Computed values

compound  space group  system  functional  remark  result
SrCa3Te2S2  #65  -1.5% biaxial strain parallel to (001)  r2SCAN meta-GGA  without LO-TO splitting  highest-frequency Γ mode without LO–TO splitting 271 cm-1
Al2NP  #31  -2% biaxial strain parallel to (001)  BLYP  -  computed electronic band gap 0.45 eV